Simulation summary

- TaTi2C3 (space group P-3m1), (11-20) surface, 9.2 Å film: DFT (PBEsol) E_vac − EF 4.03 eV
- Ta5Mo (space group Cmmm): EAM (force field) V/N 17.6 Å³ per atom
- SnMnAgSe4 (space group Imma), neutral Se vacancy (next to 1 Ag, 1 Mn and 2 Sn), 28-atom cell, from the pure elements: HSE06 hybrid DFT (remark: doubtful: it includes the strain energy of another functional's geometry) formation energy 1.16 eV
- Au2Pd3Sr (space group P6/mmm), neutral Sr on the Au site, 36-atom cell, from the pure elements: DFT (PBEsol) formation energy 0.11 eV
- Ta3Al2C (space group P4132), Ge substituting for C, 1 in 4: HSE06 hybrid DFT calculated gap between the highest occupied and lowest unoccupied levels 0.000 eV
- BiSbTe2Se, neutral Se-on-Te antisite (site 1 of 4) in a sheet, 20-atom cell: LAK (remark: doubtful) valence band maximum below the vacuum level 5.59 eV
- InAlCl6, S substituting for Cl in a sheet, 1 in 24: BLYP conduction band minimum below the vacuum level 6.32 eV
- Ti2Al2BaO8 (space group P-3), Si-for-Al substitution, 1 in 4: HSE06 hybrid DFT calculated maximum gap around the Fermi energy 5.572 eV, calculated gap between the highest occupied and lowest unoccupied levels 0.000 eV, net spin magnetic moment per cell 1 Bohr magnetons, largest on-site spin moment 0.831 Bohr magnetons
- ZnBeTe2 (space group Cm), (010) facet, 10.3 Å film: HISS calculated min. direct gap 3.298 eV
- In5Cu10B5Se19Br (space group P1): DFT (PBEsol) (remark: doubtful: the moment doesn't fit the electron count, so bands are partly filled on this k-mesh) largest on-site spin moment 0.132 Bohr magnetons
- InZnPt2Sr (space group I-4m2), Cu-for-Zn substitution, 1 in 5: HSE06 hybrid DFT substitution energy E_sub 0.59 eV
- MgCa3C6 (space group Pm): DFT (PBEsol) static dielectric constant ε0 12.3